Computed values

1. thermal ALD of Ru on Ru(10-11) from Ru(EtCp)2, then O2, doses: 10 Pa for 2 s then 100 Pa for 10 s, with 5 s purges: a mean-field microkinetic model on RPBE//rev-vdW-DF2 (worse than guessing on published processes) (remark: this model missed its lab check; the model has no sink for the precursor's carbon, so any that stays limits growth; saturation is unsure, as dense layers rebuild the surface; no growth of Ru, with solid RuO2 favoured; that may be false, as this functional puts deposition too far uphill) net Ru gain per ALD cycle at a substrate temperature of 100 °C 0.00 atoms/nm², net Ru gain per ALD cycle at a substrate temperature of 200 °C 0.00 atoms/nm²